First-principles data

diffusion of the pair of substitutional Cu and a vacancy on Ni sites along the Σ9 (221)[1-10] symmetric tilt grain boundary in CsCl-type NiAl by PBEsol (remark: not checked against measurements) => segregation energy from the same defect in bulk NiAl (negative if bound) -0.56 eV